Computed values

Pb3MgSnS5 (R3m) by PET-OMat-S (machine-learned potential) => volume per atom 24.7 Å^3/atom
FeCrTa2 (Fm-3m) by HSE06 => electronic density of states near the Fermi level (within about 0.2 eV) 0.201 states/eV per atom, ⟨vF⟩ 5.182 10⁵ m/s
Bi2BaO4 (C2/m), ε_biax = +2.4% in the (100) plane by rVV10 => lowest Γ-point phonon frequency excluding acoustic modes (imaginary reported as negative) 40.00 cm-1
Re2STe3 (P-3m1) by r2SCAN => electronic density of states near the Fermi level (within about 0.4 eV) 0.791 states/eV per atom
GaAlSrB2O7 (R3), ε_biax = -3% in the (0001) plane by PBEsol => volume per atom 13.8 Å^3/atom
Ir3S8 (R-3) by PBEsol => elastic stiffness constant C33 191.3 GPa, elastic stiffness constant C44 100.9 GPa, ν (Hill average) 0.218, vL (polycrystal) 5.491 km/s, speed of sound (shear waves, polycrystal) 3.296 km/s, Debye temperature from elastic constants 428.8 K
AlRuTi (P-62m) by HSE06 => volume per atom 14.9 Å^3/atom
CdZn2In2O6 (R3m) by r2SCAN => theoretical minimum vertical band gap 0.875 eV